## baddeleyite-type hafnium oxide, Nb on the Hf site (Nb_Hf), most favourable atomic arrangement for each defect charge
DD-r2SCAN results
remark: not checked against measurements
relaxation volume of the defect with charge -1, electron chemical potential at the VBM: 3.4 Å³
relaxation volume for q = -1, E_F at the CBM: 2.2 Å³

## zinc-blende ZnS, Ti on the Zn site (Ti_Zn), most favourable atomic arrangement for each defect charge
DD-r2SCAN results
remark: not checked against measurements
triply degenerate eigenvalue of the elastic dipole tensor (q = +2, E_F = E_v, > 0 for dilatation of the crystal): 6.6 eV

## fully OH-capped 4H-SiC(0001) surface, one OH per topmost Si, ordered monolayer of the aminosilane C14H16F17NSi (O-H* + R-SiMe2(NMe2) → O-SiMe2R* + HNMe2, R = 1H,1H,2H,2H-perfluorodecyl), 2.44 molecules per square nanometre, with 1 in the computational cell
rev-vdW-DF2 results
remark: not checked against measurements; on the hexagonally stacked one of this polytype's two terraces
reaction energy per molecule relative to the uncoated surface and gas-phase molecules (negative = favorable): -0.74 eV
area-normalized reaction energy with respect to the uncoated substrate and the vapor (negative values favorable): -1.8 eV/nm²

## gallium nitride, Li-Li pair (Li_Ga–Li_i), charge +1, spin 1, about Cs symmetry, nucleus: N with 3 Ga at 1.94 to 1.98 Å and 1 Li at 1.96 Å, with the most spin, mean of 2 alike
DD-PBE0 on HSE06 geometries results
a_iso(¹⁴N): 11.2 MHz
axial part b of the ¹⁴N hyperfine interaction (A∥ = a_iso + 2b): 17.1 MHz
¹⁴N NQCC: 3.97 MHz
spin-up minus spin-down electron count in the atom's Voronoi cell: 0.722 electrons

## wurtzite AlN [P63mc], K on Al's site, net spin 0 μB at charge +2 and 1 μB at charge +1
DFT-HSE06 results
remark: the spin is unsure; may be a broken-symmetry spin state
(+1/+2) charge transition level above the VBM: 0.62 eV
(+1/+2) charge transition level below the CBM: 4.97 eV

## indium phosphide, Pt on the In site (Pt_In), total magnetic moment 3 μB for q = 0 and 2 μB for q = -1
HISS results
remark: the spin is unsure; such values missed their lab check
photoluminescence linewidth at 0 K for recombination of a conduction-band electron with the defect in charge state 0: 0.11 eV
luminescence band width at 0 K for capture of a hole by the defect with charge -1: 0.14 eV

## alpha-cristobalite SiO2 (101) surface carrying 4.9 × 10¹⁴ single silanols/cm², band of the antisymmetric N-C stretch of CH3 bonded to N (mixed with the rock of CH3 bonded to N; 3 modes per cell) at the reacting site after the step O-H* + Mo(NMe2)4 → O-Mo(NMe2)3* + HNMe2, slab model with a cell area of 1.6 nm²
rev-vdW-DF2 results
remark: not checked against measurements; the product may have lower forms
surface-normal component of the infrared intensity per cell: 16 km/mol

## hexagonal La2O3 [P-3m1], Cu on La's site, charge +2, spin 1, about C1 symmetry, nucleus: O with 5 La at 2.67 to 2.78 Å and 2 O at 2.95 to 2.98 Å, with the most spin, mean of 2 alike
DFT-HSE06 results
remark: a lower, rearranged state exists
integrated p spin density inside the atomic PAW sphere: 0.694 electrons

## H3PO4-mediated Ta–O bond scission in the Ta2O5 model cluster TaO(OH)2-OTaO(OH)2 in water, extra explicit waters: 4, etchant: 1 M, path: new group binds to the metal first
LC-ωPBE-D3(BJ)/SMD//B3LYP-D4 results
remark: this method missed its lab check; includes the metal's uptake of water; the metal may hold too few waters; forms with a further bridge, which can be much lower, were left out
Gibbs free energy of the third intermediate (bond intact, new non-water ligand on the metal) relative to the separated reactants at 25 °C: -112.7 kJ/mol
Gibbs free energy change at 25 °C on going from the separated reactants to transition state 4 (breaking of the Ta-O bond): -69.2 kJ/mol
free energy of the product complex with respect to the isolated reactants at 25 °C: -100.2 kJ/mol

## adsorbed CO on a bare monoclinic WO3 (001) surface, intact molecule, surface coverage 0.92 nm^-2
rev-vdW-DF2//r2SCAN+rVV10 results
adsorption energy E_ads (negative = exothermic): -0.50 eV

## β-Si3N4(0001) (6.0 OH/nm², 6.0 NH/nm²), C atom (in C12H33N4Zr; bonded to 3 H and N; C-N 1.45 Å) of reacted Zr(NEtMe)4 (turned into C12H33N4Zr (with H from the slab, on O)), adsorbed at an areal density of 0.67/nm²
r2SCAN+rVV10 results
remark: the surface is metastable, as it has a lower form; other products may be lower
shortest C–H bond: 1.09 Å
maximum bond distance r_max(C–H): 1.10 Å
perpendicular height above the outermost heavy atom of the adsorbate-free substrate: 5.1 Å

## thermal ALD of RuAl on Al/Ru-terminated RuAl(110) from [RuCl2(CO)3]2, then Al(CH3)3, doses: 10 Pa for 2 s then 100 Pa for 10 s, with 5 s purges
a mean-field microkinetic model on r2SCAN+rVV10//rev-vdW-DF2 (worse than guessing on published processes) results
remark: this model missed its lab check; growth from the precursor alone may be false; the model has no sink for the precursor's carbon, so any that stays limits growth; saturation is unsure, as dense layers rebuild the surface; the slab's lower magnetic state isn't used; no growth of RuAl, with solid C favoured; that may be false, as this functional puts deposition too far uphill; the outcome rests on a by-product's vapour pressure, which is very unsure
net growth per cycle (GPC) of Al at 400 °C: 0.00 atoms/nm²
net growth per cycle (GPC) of Ru at 400 °C: 0.00 atoms/nm²

## Ca2Pt2Cd [Immm]
DFT-HSE06 results
remark: not checked against measurements
ρ₀λ product along a (constant mean free path approximation): 11.4 ×10⁻¹⁶ Ω m²
product of bulk resistivity and electron mean free path for current along b, with constant mean free path: 14.6 ×10⁻¹⁶ Ω m²
ρλ along the c axis at constant λ: 20.6 ×10⁻¹⁶ Ω m²
product of bulk resistivity and electron mean free path, averaged over current directions, with constant mean free path: 14.6 ×10⁻¹⁶ Ω m²

## zirconium silicate [I4_1/amd], oxygen divacancy (V_O–V_O), charge -1, spin 1/2, about C2 symmetry, nucleus: O with 1 Si at 1.62 Å and 2 Zr at 2.13 to 2.26 Å, 3.96 Å from the atom with the most spin, mean of 2 alike
DFT-HSE06 results
remark: this charge is never the stable one
¹⁷O isotropic hyperfine coupling constant: -6.38 MHz
¹⁷O anisotropic hfi parameter (A∥ − a)/2: -1.04 MHz
spin-up minus spin-down electron count in the atom's Voronoi cell: 0.016 electrons
net s-electron spin within the atom's projector augmented-wave sphere: 0.001 electrons
integrated p spin density inside the atomic PAW sphere: 0.004 electrons

## conversion of HCl and Hf(OH)3(NHHfF3) to HfF3Cl and Hf(OH)3(NH2) in an aqueous medium, 1 M undissociated species in pure water, implicit solvent only
ωB97M-V/C-PCM//B3LYP-D4 results
remark: checked against only a few measurements
ΔG of reaction (25 °C): -71.3 kJ/mol

## amorphous In2O3, In atom (bonded to 5 O; 3.89 Å from the defect) at an O vacancy (charge +2; the missing O was bonded to 4 In; nearest metals In at 2.5 Å, In at 2.5 Å, In at 2.5 Å, In at 2.7 Å and In at 3.5 Å)
LAK on r2SCAN geometries results
remark: such values missed their lab check, which had only other elements; a learned potential made the glass
¹¹⁵In quadrupolar coupling constant C_Q: -217 MHz

## low-density amorphous InGaZnO4 (4.75 g/cm³), In atom (neighbours O at 2.05, 2.11, 2.19, 2.23 and 2.34 Å; H at 2.13 Å; nearest metal Zn at 3.01 Å; 2.13 Å from the defect) at an O vacancy holding one H (charge 0; as H on metal; the missing O was bonded to 2 In and 1 Zn; nearest metals In at 2.1 Å, Zn at 2.2 Å, In at 2.4 Å, Ga at 3.1 Å and Ga at 3.8 Å)
HSE06 on r2SCAN geometries results
remark: not checked against measurements; a learned potential made the glass; it may ionize in a larger cell; this method's Ga and In couplings were 30 to 70% too small in two measured radicals; the isotropic part lacks core polarization; this form is never the stable one in HSE06
¹¹⁵In isotropic hyperfine coupling constant: 152 MHz
¹¹⁵In A-tensor principal value (smallest by absolute value): 145 MHz
principal ¹¹⁵In hyperfine coupling constant of intermediate magnitude: 145 MHz
¹¹⁵In hyperfine coupling tensor principal component (largest in magnitude): 167 MHz

## Ni substituting for Al at the RuAl(110)/Ti-terminated TiN(111) coincidence interface, lowest-energy site, one solute atom per 1.64 nm², 13:21 surface unit cell match, twist angle 11.3°, TiN strain 1.7% and -1.2%
DFT-r2SCAN results
remark: an idealized interface, with no sites tried inside the TiN
distance between the nickel solute and its closest titanium neighbor: 2.40 Å
distance between the nickel solute and its closest ruthenium neighbor: 2.49 Å
distance between the nickel solute and its closest aluminum neighbor: 2.86 Å
q_Bader of the Ni solute: -0.28 e
Voronoi volume of the Ni solute: 13.8 Å³

## lone Mn ad-atom directly on InAs(110), with no layer in between
HSE06//r2SCAN+rVV10 results
remark: the same calculation in r2SCAN+rVV10 missed its lab check on barriers; the adatom is metastable, as it's lower once it enters or rearranges the surface; it may sink or react before it hops
adatom migration barrier for hopping in the most favorable direction: 0.434 eV
E_a for hopping along the second-fastest diffusion direction: 1.002 eV

## P_N in freestanding 1L ZrNCl (β phase)
r2SCAN+rVV10 results
remark: not checked against measurements
formation energy when neutral (from black P and N2 gas): 4.32 eV

## ferroelectric lithium tantalate, Br on the O site (Br_O)
r2SCAN with HSE06 band edges + a polaron self-interaction correction results
remark: the host's gap is unsure; this method missed its lab check
(0/+1) charge transition level above the VBM: 4.93 eV
(0/+1) charge transition level below the CBM: 0.50 eV

## rhodium aluminide [Pm-3m], Cu on the Rh site (Cu_Rh)
DFT-r2SCAN results
remark: not checked against measurements
dissolution energy of Cu with elemental bulk Cu and Rh as reference states: 2.16 eV

## reaction Ru(Me-amd)2(CO)2* → Ru(Me-amd)2(CO)* + CO* on Ru(0001) precovered with 5.0 O per nm², 1.59 nm² cell, Me-amd: N,N'-dimethylacetamidinate
RPBE//rev-vdW-DF2 results
saddle-point energy with respect to the gaseous reactant: 0.82 eV

## SiF4* → SiF3* + F* on Ru/Si-terminated CsCl-type RuSi(110) with 12.3 F/nm² preadsorbed, periodic surface cell of 0.97 square nanometres
r2SCAN+rVV10//rev-vdW-DF2 results
remark: the same calculation in rev-vdW-DF2 missed its lab check on clean surfaces' barriers; the surface itself rearranges; the layer rearranges into a lower form than its reference; an adsorbed state may be short-lived; the layer has a lower arrangement that the search missed; counts from the reactant's rearranged layer; may include a further rebuilding of the surface
E_TS − E_IS, with the adsorbed reactant as initial state: 2.09 eV

## substitutional C on the Ga site near the interface of Al2O3 on GaN(0001), depth 3.3 Å in the GaN, Ga-polar (0001) face against Al2O3, interface 1
TASK results
remark: one site in one model; shallow levels aren't counted; includes a wider rearrangement of the stack
stable charge state at the VBM of GaN: 4 e
stable charge q at the GaN conduction-band edge Fermi level position: -1 e

## sliding vdW homobilayer of GaS (0° twist, initial stacking AbbA BccB, final stacking AbbA CaaC), in-plane lattice strained +4% along both axes, site letters run upward, cations lowercase and anions uppercase
r2SCAN+rVV10 results
remark: not checked against measurements
in-plane lattice constant held at that of the equally strained single layer: 3.719 Å
change in the vacuum-to-vacuum electric potential difference, top minus bottom: -8.9 mV
switchable 2D polarization (half the absolute change in out-of-plane dipole moment per unit area): 0.039 pC/m
interlayer cohesive energy: 14.91 meV/Å²
interlayer sliding barrier: 16.92 meV per unit cell
energy barrier per unit area for interlayer sliding: 1.412 meV/Å²

## Ga-Zn-O in the amorphous phase (Ga:Zn at. ratio 1:1), O atom (neighbours Zn at 1.87 Å (which has 4 O), Zn at 1.99 Å (4 O), Zn at 2.00 Å (4 O), Zn at 2.28 Å (5 O)), pristine structure from quench run 4, 1 eV line broadening, absolute energy scale set by the measured peak of ZnO
r2SCAN with half a core hole results
remark: not checked against measurements; a learned potential made the glass
height of the only peak in the O K-edge absorption cross-section: 1.16 Mb

## H in place of one Si atom 4.2 Å below the Si-terminated TaSi2(10-12) surface, H sits at the side of the vacancy, whose formation is included
BEEF-vdW on rescaled rev-vdW-DF2 geometries results
remark: the same calculation in rev-vdW-DF2 missed its lab check on pure metals
E_sub(H_Si), references ½ H2 gas and solid Si: 2.60 eV

## Ga vacancy near the interface between HfO2 and GaN(0001), GaN side of interface 2, the N-face (000-1) of GaN facing HfO2, 4.2 Å in, 4 N neighbours
HISS results
remark: one site in one model; shallow levels aren't counted; the defect moves or rebonds away from this site; includes a wider rearrangement of the stack
stable charge state at the VBM of GaN: 4 e
stable charge q at the GaN conduction-band edge Fermi level position: -3 e

## Ga-Zn-O in the amorphous phase (Ga:Zn at. ratio 5:1), O atom (bonded to 2 Ga and 1 Zn; 3.69 Å from the defect) at interstitial H (charge -1; as a hydroxyl; nearest metals Ga at 2.3 Å, Ga at 2.5 Å, Ga at 2.6 Å, Zn at 2.7 Å and Ga at 2.9 Å)
LAK on r2SCAN geometries results
remark: such values missed their lab check; a learned potential made the glass; metals trap two of the electrons
¹⁷O QCC (C_Q): 5.35 MHz

## polar orthorhombic (Pca21) Hf0.5Zr0.5O2, (101) film at -1% biaxial strain, one quasi-random Hf16Zr16O64 cell, uniform polarization reversal through the tetragonal structure
r2SCAN+rVV10 results
average displacement of the anions with respect to the cations: 0.590 Å
effective charge per anion over the polarisation reversal path: -1.97 e

## splitting of chemisorbed CHCHNH into adsorbed CHCHN and a hydrogen adatom on Al-terminated NiAl(100)
optB88-vdW//rev-vdW-DF2 results
remark: the same calculation in rev-vdW-DF2 missed its lab check
E_TS − E_IS, with the adsorbed reactant as initial state: 1.35 eV